Computed values

Compound & Space group & Functional & Remark & E$_f$ [eV atom⁻¹] \\
\hline
Ga5NP4 & Imm2 & PET-MAD-S 1.6 (machine-learned potential) & - & -0.44 \\
Y$_2$Cu$_2$GeSn & P3m1, No. 156 & PET-OMAD-S (machine-learned potential) & - & -0.69 \\
Zn$_9$Al$_2$Ga & P-1, No. 2 & optB86b-vdW & doubtful: it includes the strain energy of another functional's geometry & 0.03 \\
Y2AlInI8 & P-1 & r2SCAN+rVV10 & - & -1.39 \\
Ti$_4$InSnC$_2$ & P-6m2, No. 187 & HSE06 & doubtful: it includes the strain energy of another functional's geometry & -0.83 \\
La$_2$TeH$_4$ & R-3m, No. 166 & PBEsol & - & -0.92 \\
TiAuB & Cmcm & PET-OMAD-S (machine-learned potential) & - & -0.74 \\
CaNi$_2$As$_2$ & I4/mmm, No. 139 & r2SCAN & - & -0.73 \\
ordered Cd$_{0.25}$Hg$_{0.75}$Te & Pmm2, No. 25 & PET-OMat-S (machine-learned potential) & - & -0.23 \\
CuIn$_4$P$_4$Se & R3m, No. 160 & MACE-MPA-0 (machine-learned potential) & - & -0.22 \\
BaCaCu$_2$P$_2$ & P-3m1, No. 164 & PET-OMat-S (machine-learned potential) & - & -0.80 \\
Y$_2$Ir$_2$Li & Immm, No. 71 & LAK & doubtful: it includes the strain energy of another functional's geometry & -0.77 \\
TiV$_2$S$_4$Se$_2$ & P-3m1, No. 164 & LDA & doubtful & -1.08 \\
Zr4AuGaN2 & P-6m2 & PBEsol & - & -1.24 \\
Ba4SbI5 & C2/m & PET-OMat-S (machine-learned potential) & - & -1.74 \\
BaCd$_2$Pb$_3$S$_6$ & C2/m, No. 12 & MACE-MPA-0+D3(BJ) (machine-learned potential) & - & -0.86 \\